transition-state theory on ωB97M-V//r2SCAN+rVV10 run on amorphous HfO2 with 6.7×10¹⁴ OH/cm², HfCl4 adsorbed on a full inhibitor layer of methanethiol (bound by MeSH + OH* → CH3S* + H2O; 3.3 per nm²), 1.19 nm² periodic slab, gas held at 10 Pa (remark: not checked against measurements; one patch of a glass that a learned potential made; with estimated vibrations) finished: log10 of the equilibrium fractional coverage by the intact molecule at 250 °C, ignoring reactions = 0.0
r2SCAN+rVV10 run on Cu(110) (clean surface), reaction [C4H9S]* + HfCl4 → Cl* + [C4H9S]HfCl3 at a full inhibitor layer of butanethiol (bound by BuSH → C4H9S* + ½ H2; 5.6 per nm²), less one molecule per cell,, simulation cell cross-section 1.08 nm² (remark: not checked against measurements; from a constrained structure, not a true saddle; the products lie above the transition state; the top may be a constrained point on the way into the layer) finished: transition-state energy relative to the separated reactants = 0.12 eV
transition-state theory on optB88-vdW//r2SCAN+rVV10 run on W(110) (clean surface), MoO2Br2 adsorbed on a full inhibitor layer of (dimethylamino)trimethylsilane (bound by SiMe3(NMe2) → SiC5H14N* + ½ H2; 2.0 per nm²), 1.48 nm² periodic slab, gas held at 10 Pa (remark: not checked against measurements; with estimated vibrations) finished: log10 of the equilibrium fractional coverage by the intact molecule at 400 °C, ignoring reactions = 0.0
optB88-vdW//r2SCAN+rVV10 run on Ru(0001) (clean surface), reaction Ru(tmm)(CO)3 → Ru(tmm)(CO)2* + CO* (Ru(tmm)(CO)3 = tricarbonyl(trimethylenemethane)ruthenium) at a full inhibitor layer of (tert-butyl)(dimethylamino)dimethylsilane (bound by SiMe2(tBu)(NMe2) → SiC8H20N* + ½ H2; 1.9 per nm²), simulation cell cross-section 1.57 nm² (remark: not checked against measurements; the inhibitors move aside, over an unknown barrier) finished: ΔEr for forming the adsorbed products from the non-interacting reactants = -1.61 eV
transition-state theory on HSE06-D3(BJ)//r2SCAN+rVV10 run on (101) surface of α-cristobalite SiO2 with an areal chlorine density of 4.9 nm⁻², reaction MoOCl4 → MoOCl3* + Cl* (opening one of the surface's Si-O bonds), 1.63 nm² periodic slab, gas held at 10 Pa (remark: r2SCAN+rVV10 missed its lab check on sticking probabilities; a lower path may exist; with estimated vibrations) finished: common logarithm of the forward reaction rate coefficient (per second, from the adsorbed state) at 250 °C = -22.6
rev-vdW-DF2//r2SCAN+rVV10 run on bare TiN(100), reaction [C2H5S]* + Mo(CO)6 → [C2H5S]Mo(CO)5* + CO at a full inhibitor layer of ethanethiol (bound by EtSH → C2H5S* + ½ H2; 5.0 per nm²), 1.78 nm² cell (remark: not checked against measurements; an unconfirmed saddle; other bonds change too) finished: transition-state energy relative to the separated reactants = 1.38 eV
HSE06-D3(BJ)//r2SCAN+rVV10 run on native oxide of molybdenum, modeled as amorphous MoO3 with 4.1 OH per nm², reaction O-[C4H12NSi]* + Hf(NMe2)4 → O-Hf(NMe2)3* + [C4H12NSi]NMe2 (Hf(NMe2)4 = tetrakis(dimethylamido)hafnium) at a full inhibitor layer of bis(dimethylamino)dimethylsilane (bound by SiMe2(NMe2)2 + H* → SiC4H12N* + C2H7N; 2.0 per nm²), less one molecule per cell,, simulation cell cross-section 1.46 nm² (remark: not checked against measurements; its electronic state is in doubt; may be too low, as electrons probably enter the slab's coarsely sampled conduction band; one patch of a glass that a learned potential made) finished: ΔEr for forming the adsorbed products from the non-interacting reactants = -1.09 eV
r2SCAN+rVV10 run on disordered RuO2 layer on Ru(0001), with 3.8 OH per nm² (a model of ruthenium's native oxide), reaction C2H3O2* + H2 → AcOH + H* at a full inhibitor layer of acetic acid (bound by AcOH + OH* → C2H3O2* + H2O; 3.8 per nm²), simulation cell cross-section 1.57 nm² (remark: one patch of a glass that a learned potential made) finished: dTS(H–O) of the bond formed in the reaction = 1.13 angstrom, transition-state distance of the cleaved H-H bond = 1.10 angstrom, shorter of the two scissile oxygen–ruthenium bond distances at the transition state = 2.14 angstrom, oxygen–ruthenium distance in the transition state for the longer of the two such bonds broken in the reaction = 2.29 angstrom, minimum possible magnitude of the transition state's imaginary frequency = 417 1/cm, zero-point correction to the activation energy measured from the separated reactants = 0.09 eV
r2SCAN+rVV10 run on Si(100)-(2×1), with one H on each dimer atom, carrying the product of Si-H* + Ru(cymene)(chd) → Si-Ru(cymene)(chd·H)*, H2 adsorbed, simulation cell cross-section 1.18 nm² (remark: the precursor's own reaction is doubtful) finished: minimum adsorbate–surface H–H distance = 2.46 angstrom
transition-state theory on optB88-vdW//r2SCAN+rVV10 run on Co(0001) (clean surface), reaction Co(CO)3(NO) → Co(CO)2(NO)* + CO*, 0.84 nm² periodic slab, gas held at 10 Pa (remark: r2SCAN+rVV10 missed its lab check on sticking probabilities) finished: common logarithm of the forward reaction rate coefficient (per second, from the adsorbed state) at 250 °C = 12.1
r2SCAN+rVV10 run on unpassivated (010)-oriented NiSi (Pnma axes, with b the smallest lattice constant), Mo(CO)6 adsorbed, simulation cell cross-section 1.13 nm² (remark: the slab has a lower form) finished: shortest C–Si distance between the molecule and the surface (C in the molecule, Si in the surface) = 1.86 angstrom, shortest C–Ni distance between the molecule and the surface (C in the molecule, Ni in the surface) = 1.82 angstrom, shortest O–Si distance between the molecule and the surface (O in the molecule, Si in the surface) = 1.77 angstrom, largest Mo-C bond stretch on adsorption = 20 %, net charge of the adsorbed molecule by Bader charge analysis = -1.77 e
transition-state theory on r2SCAN+rVV10 run on bare cubic TaN(100), distorted, reaction MoCl5 → MoCl4* + Cl* at a full inhibitor layer of pyridine (bound by pyridine → C5H4N* + ½ H2; 5.2 per nm²), less one molecule per cell,, 1.54 nm² cell, gas at 10 Pa (remark: not checked against measurements; each molecule is taken to wait as the bound ion; from a constrained structure, not a true saddle; the ideal slab's distortion is peculiar to this cell; the top may be a constrained point on the way into the layer; with estimated vibrations) finished: log10(k_−1/s⁻¹) for the reverse step at 400 °C = 8.9
transition-state theory on r2SCAN+rVV10 run on amorphous WO3 with 4.1 OH per nm² (a model of tungsten's native oxide), carrying the product of O-H* + Ru(EtCp)(NC4H4) → O-Ru(EtCp)* + pyrrole, reaction Ru(EtCp)* + H2 → RuH* + EtCpH, 1.46 nm² periodic slab, gas held at 10 Pa (remark: not checked against measurements; a structure isn't fully relaxed; one patch of a glass that a learned potential made; the reference surface relaxed to a lower form; with estimated vibrations) finished: Arrhenius-form activation energy for release of the gaseous product from the surface at 250 °C = 3.40 eV, log10 of the frequency factor for desorption of the gaseous product in s⁻¹ at 250 °C = 18.9, log10 k_des (k_des in s⁻¹) for the gaseous product at 250 °C = -13.8
transition-state theory on r2SCAN+rVV10 run on molybdenum (110) surface with an ordered (2×1) oxygen adlayer in three-fold hollows at half-monolayer coverage, reaction C4H9S* → C4H9* + S* at a full inhibitor layer of butanethiol (bound by BuSH → C4H9S* + ½ H2; 5.0 per nm²), simulation cell cross-section 1.82 nm² (remark: this method missed its lab check on layers' densities and losses; with estimated vibrations) finished: log₁₀(Af/s⁻¹) at 250 °C = 13.1, decadic logarithm of the rate constant for the forward step in s⁻¹ at 250 °C = 3.6
transition-state theory on rev-vdW-DF2//r2SCAN+rVV10 (no better than guessing on published processes) run on clean Cu(111) vs. amorphous SiO2 with 4.1 OH/nm², initial uptake of bis(ethylbenzene)molybdenum with no inhibitor, precursor partial pressure 10 Pa (remark: this method missed its lab check on sticking probabilities; first steps on ideal surfaces, not a film's selectivity; one patch of a glass that a learned potential made; the limits are for a further step that takes 1 s or no time; the slab has a lower form; this approach missed its lab check on selectivity; uptake on Cu(111) is rough; uptake on SiO2 is rough) finished: lower limit of log10 of the uptake-rate ratio Cu(111)/SiO2 at 150 °C = -1.2, lower limit of log10 of the uptake-rate ratio Cu(111)/SiO2 at 250 °C = -1.0, lower limit of log10 of the uptake-rate ratio Cu(111)/SiO2 at 350 °C = -0.8, maximum log10 ratio of uptake rates, Cu(111) over SiO2, at 150 °C (upper bound) = 8.9, maximum log10 ratio of uptake rates, Cu(111) over SiO2, at 250 °C (upper bound) = 3.6, maximum log10 ratio of uptake rates, Cu(111) over SiO2, at 350 °C (upper bound) = 5.2